cassiterite (tin dioxide), interstitial Fe atom, at the lowest point of the migration energy curve by r²SCAN (remark: not checked against measurements) => Ω_rel for q = +3 with EF at the valence-band maximum 10.6 Å^3, relaxation volume (charge state +3, electron reservoir at the CBM) 36.3 Å^3
cubic boron arsenide in F-43m, #216, interstitial Pd atom, at the lowest point of the migration energy curve by HSE06 (remark: not checked against measurements) => relaxation volume in charge state 0 18.6 Å^3
4H-silicon carbide, defect pair of a Ti atom occupying a Si lattice site and an O atom occupying a C lattice site, lowest-energy structure taken separately for each charge by DD-r2SCAN (remark: not checked against measurements) => Ω_rel for q = +2 with EF at the valence-band maximum 2.5 Å^3, relaxation volume (charge state +2, electron reservoir at the CBM) 3.5 Å^3, formation energy shift per percent of tensile biaxial (001) strain, q = +2, at EF = EV -196 meV/%, lowest slope of formation energy vs. tensile strain among defect orientations, uniaxial stress along [100], charge +2, Fermi level at the valence band maximum -100 meV/%, strain coefficient of the formation energy (tension positive) for uniaxial loading along [100] with free lateral relaxation, most positive over orientations, charge +2, Fermi level at EV -34 meV/%
monoclinic zirconia in P21/c, #14, defect pair of a N atom occupying an O lattice site and a N atom occupying an O lattice site, lowest-energy structure taken separately for each charge by r²SCAN (remark: not checked against measurements) => Ω_rel for q = +4 with EF at the valence-band maximum 6.5 Å^3, relaxation volume (charge state +4, electron reservoir at the CBM) 7.0 Å^3, formation energy shift per percent of tensile biaxial (001) strain, q = +4, at EF = EV -64 meV/%, dE^f/dε under [100] uniaxial tension, charge state +4, EF = EV 69 meV/%
magnesium oxide (MgO) in Fm-3m, #225, defect pair of a Mg vacancy defect and a Sc atom occupying a Mg lattice site, lowest-energy structure taken separately for each charge by HSE06 (remark: not checked against measurements) => Ω_rel for q = +1 with EF at the valence-band maximum 5.5 Å^3, relaxation volume (charge state +1, electron reservoir at the CBM) 15.8 Å^3
Cu3Al intermetallic in Pmmn, #59, defect pair of an Al vacancy defect and an interstitial O atom, with lattice parameters ordered a < b by r²SCAN (remark: only metastable, as the same atoms are lower as a pair) => relaxation volume in a 192-site supercell 4.2 Å^3, nearest defect atom–Al distance 1.80 angstrom, distance from the O defect atom to the center of the vacant site 1.96 angstrom, Bader net charge of the oxygen atom forming the defect -1.39 e
bcc iron in Im-3m, #229, Mg at a substitutional site by PBEsol (remark: the same calculation in RPBE missed its lab check) => relaxation volume 3.4 Å^3, formation energy sensitivity to equibiaxial tensile strain in the (110) plane, ∂E_form/∂ε -58 meV/%, strain derivative of the defect formation energy under uniaxial tension along [100] -14 meV/%
monoclinic hafnium oxide, defect pair of a Si atom occupying a Hf lattice site and a Ca atom occupying a Hf lattice site, lowest-energy structure taken separately for each charge by r²SCAN (remark: not checked against measurements) => Ω_rel for q = -2 with EF at the valence-band maximum 10.9 Å^3, relaxation volume (charge state -2, electron reservoir at the CBM) 9.2 Å^3, formation energy shift per percent of tensile biaxial (001) strain, q = -2, at EF = EV -118 meV/%, dE^f/dε under [100] uniaxial tension, charge state -2, EF = EV -193 meV/%
low quartz (silica), defect pair of a Mg atom occupying a Si lattice site and a Mg atom occupying a Si lattice site, lowest-energy structure taken separately for each charge by HSE06 (remark: depends on the cell's size; not checked against measurements) => relaxation volume in charge state 0 21.1 Å^3, formation energy sensitivity to equibiaxial tensile strain in the (001) plane for the defect with charge 0, ∂E_form/∂ε -77 meV/%, dE_f/dε for uniaxial stress ∥ [100] (ε > 0 in tension, q = 0, min. over orientations) -90 meV/%, rate of change of the formation energy with uniaxial-stress tensile strain along [100], q = 0, highest value over orientations 30 meV/%
Al4Ca in I4/mmm, interstitial O next to a vacancy of Ca by r²SCAN => relaxation volume in a 180-site supercell -0.4 Å^3, nearest defect atom–Al distance 1.84 angstrom, distance from the O defect atom to the center of the vacant site 2.65 angstrom
TiAlN2 (titanium aluminum nitride) in I41/amd, #141, He trapped at a vacancy of N, He adjacent to 2 Ti, 1 Al, 3 N by r²SCAN (remark: rough, from a coarse k-mesh) => relaxation volume 4.2 Å^3
Ni3Si in Pm-3m, P trapped at a vacancy of Ni, P next to 11 Ni and 1 Si, one Si atom moved from its own site to a site of Ni by r²SCAN (remark: rough, from a coarse k-mesh) => relaxation volume 1.8 Å^3
ZB indium phosphide, defect pair of a P vacancy defect and a Sn atom occupying an In lattice site, lowest-energy structure taken separately for each charge by HSE06 => Ω_rel for q = +2 with EF at the valence-band maximum 7.6 Å^3, relaxation volume (charge state +2, electron reservoir at the CBM) 36.0 Å^3, formation energy shift per percent of tensile biaxial (001) strain, q = +2, at EF = EV -31 meV/%, lowest slope of formation energy vs. tensile strain among defect orientations, uniaxial stress along [110], charge +2, Fermi level at the valence band maximum -16 meV/%, strain coefficient of the formation energy (tension positive) for uniaxial loading along [110] with free lateral relaxation, most positive over orientations, charge +2, Fermi level at EV -14 meV/%
diamond-cubic Ge in Fd-3m, S on Ge's site, in its lowest form at each charge by DD-r2SCAN => Ω_rel for q = +2 with EF at the valence-band maximum 4.6 Å^3, relaxation volume (charge state +2, electron reservoir at the CBM) 20.1 Å^3, formation energy shift per percent of tensile biaxial (001) strain, q = +2, at EF = EV -27 meV/%, dE^f/dε under [110] uniaxial tension, charge state +2, EF = EV -13 meV/%
beta-Ga2O3 in C2/m, Ca on Ga's site next to Hf on Ga's site, in its lowest form at each charge by HSE06 (remark: not checked against measurements) => relaxation volume in charge state 0 20.6 Å^3, formation energy sensitivity to equibiaxial tensile strain in the (001) plane for the defect with charge 0, ∂E_form/∂ε -344 meV/%, strain derivative of the defect formation energy under uniaxial tension along [100], charge state 0 -74 meV/%
cubic scandium oxide, interstitial Au atom, at the lowest point of the migration energy curve by r²SCAN (remark: a rival form or path lies close; not checked against measurements) => Ω_rel for q = +1 with EF at the valence-band maximum 14.7 Å^3, relaxation volume (charge state +1, electron reservoir at the CBM) 16.1 Å^3
Nb4N3 in I4/mmm, O trapped at a vacancy of N, the lowest of the inequivalent N sites, O next to 6 Nb by r²SCAN (remark: rough, from a coarse k-mesh) => relaxation volume 0.8 Å^3
hafnon (hafnium silicate), defect pair of a P atom occupying a Si lattice site and a N atom occupying an O lattice site, lowest-energy structure taken separately for each charge by DD-r2SCAN (remark: not checked against measurements) => relaxation volume in charge state 0 -0.6 Å^3, formation energy sensitivity to equibiaxial tensile strain in the (001) plane for the defect with charge 0, ∂E_form/∂ε -20 meV/%, dE_f/dε for uniaxial stress ∥ [100] (ε > 0 in tension, q = 0, min. over orientations) -11 meV/%, rate of change of the formation energy with uniaxial-stress tensile strain along [100], q = 0, highest value over orientations -7 meV/%
Hf in P63/mmc, interstitial B, most stable site, B next to 6 Hf by r²SCAN (remark: rough, from a coarse k-mesh) => relaxation volume 10.7 Å^3
HfZrO4 in Pc, La on Hf's site next to N on O's site, an ordered alloy, in its lowest form at each charge by DD-r2SCAN (remark: the pair may not be bound; not checked against measurements) => Ω_rel for q = -2 with EF at the valence-band maximum 18.7 Å^3, relaxation volume (charge state -2, electron reservoir at the CBM) 14.3 Å^3, formation energy shift per percent of tensile biaxial (001) strain, q = -2, at EF = EV -333 meV/%, dE^f/dε under [100] uniaxial tension, charge state -2, EF = EV -48 meV/%
wurtzite beryllium oxide in P63mc, #186, interstitial Sb atom, at the lowest point of the migration energy curve by HSE06 (remark: a rival form or path lies close; not checked against measurements) => Ω_rel for q = -1 with EF at the valence-band maximum 36.1 Å^3, relaxation volume (charge state -1, electron reservoir at the CBM) 28.0 Å^3
bixbyite In2O3 in Ia-3, Mo on In's site next to Zn on In's site, in its lowest form at each charge by HSE06 (remark: not checked against measurements) => Ω_rel for q = +1 with EF at the valence-band maximum -5.8 Å^3, relaxation volume (charge state +1, electron reservoir at the CBM) 0.2 Å^3
α-quartz germanium dioxide in P3121, #152, Ti atom occupying a Ge lattice site, lowest-energy structure taken separately for each charge by r²SCAN (remark: not checked against measurements) => relaxation volume in charge state 0 9.9 Å^3, formation energy sensitivity to equibiaxial tensile strain in the (001) plane for the defect with charge 0, ∂E_form/∂ε -39 meV/%, dE_f/dε for uniaxial stress ∥ [100] (ε > 0 in tension, q = 0, min. over orientations) -21 meV/%, rate of change of the formation energy with uniaxial-stress tensile strain along [100], q = 0, highest value over orientations 2 meV/%
ZB gallium arsenide, Os atom occupying a Ga lattice site, lowest-energy structure taken separately for each charge by HSE06 => Ω_rel for q = +1 with EF at the valence-band maximum -1.9 Å^3, relaxation volume (charge state +1, electron reservoir at the CBM) 16.9 Å^3, formation energy shift per percent of tensile biaxial (001) strain, q = +1, at EF = EV 10 meV/%, dE^f/dε under [110] uniaxial tension, charge state +1, EF = EV 5 meV/%